First-principles data

With rev-vdW-DF2, we obtain for ordered Zr₀.₅Ti₂.₅C₂ (P3m1, no. 156) (remark: doubtful: it includes the strain energy of another functional's geometry) a formation energy of -0.8 eV per atom.
Calculations on VC (P63/mmc) (started as wurtzite) with HSE06 hybrid DFT (remark: doubtful: it includes the strain energy of another functional's geometry) yield a formation energy of -0.5 eV per atom. As measured, VC (NaCl type, Fm-3m) has a formation enthalpy of -102.6 kJ/mol.
With r2SCAN meta-GGA, we obtain for SnNiPt₂ (P4/mmm, no. 123) a formation energy of -0.4 eV per atom.
Calculations on Ga₂AuCuLa (I4̄m2, no. 119) with vdW-DF3-opt1 yield a formation energy of -0.6 eV per atom.
With MACE-MPA-0 (machine-learned potential), we obtain for SrHOBr (P6₃mc, no. 186) a formation energy of -2.2 eV per atom.
With MACE-MPA-0 (machine-learned potential), we obtain for Sn₂BiNaO₆ (C2/m, no. 12) a formation energy of -1.6 eV per atom.
With MS-PBEl, we obtain for C₈H₆I₂N₂ (Pca2₁, no. 29) (remark: doubtful: it includes the strain energy of another functional's geometry) a formation energy of 0.0 eV per atom.
Calculations on Al5As4P (I-4) with HSE06 hybrid DFT yield a formation energy of -0.7 eV per atom.
Calculations on Ni₆Hf₂B (Fm3̄m, no. 225) with TPSS (remark: doubtful: it includes the strain energy of another functional's geometry) yield a formation energy of -0.4 eV per atom.
With DFT-LDA, we obtain for cubic perovskite VSrO₃ (remark: doubtful: it includes the strain energy of another functional's geometry) a formation energy of -3.2 eV per atom.
Calculations on VTaSi₂As₂ (P4mm, no. 99) with r2SCAN meta-GGA yield a formation energy of -0.5 eV per atom.
With SevenNet-l3i5 (machine-learned potential), we obtain for Cu2CdS4 (I41/a) (remark: doubtful: it relaxed to a cell whose proportions differ from the given one's by over 8%) a formation energy of -0.1 eV per atom.